DFT results

An O atom (bonded to 1 In and 3 Zn at 1.91 to 2.14 Å) in a-InGaZnO4 (low density, 5.53 g/cc) (defect-free quenched configuration #1) was studied in LAK on r2SCAN geometries (remark: such values missed their lab check; a learned potential made the glass; the sign means little, as η is near 1), where its electric quadrupole coupling constant C_Q of the O-17 nucleus equals 2.34 MHz. Within r2SCAN with semicore states, an O atom (bonded to 2 In and 1 Ga at 1.86 to 2.14 Å) in amorphous In-Ga-Zn oxide (In:Ga:Zn = 3:1:2) (defect-free, quenched sample 5) (remark: such values missed their lab check; a learned potential made the glass) is found to have an electric quadrupole coupling constant C_Q of the O-17 nucleus of 5.63 MHz. Within HSE06 on r2SCAN geometries, an O atom (neighbours Ga at 1.91 Å (which has 5 O), Zn at 2.08 Å (4 O), Zn at 2.09 Å (4 O), In at 2.21 Å (6 O); 2.25 Å from the defect) at an O vacancy (charge +2; the missing O was bonded to 1 In, 1 Ga and 2 Zn; nearest metals Zn at 1.7 Å, In at 2.3 Å, Ga at 2.5 Å, Zn at 3.1 Å and Zn at 3.3 Å) in amorphous 1:1:2 indium-gallium-zinc oxide (remark: such values missed their lab check; a learned potential made the glass; includes a lasting rearrangement of the glass) is found to have an electric quadrupole coupling constant C_Q of the O-17 nucleus of -1.83 MHz and a η_Q of 0.42. Within LAK on r2SCAN geometries, an O atom (bonded to 1 In, 1 Ga and 1 Zn at 1.82 to 2.11 Å) in amorphous 2:1:1 indium-gallium-zinc oxide (defect-free quenched configuration #1) (remark: such values missed their lab check; a learned potential made the glass) is found to have an electric quadrupole coupling constant C_Q of the O-17 nucleus of 1.99 MHz.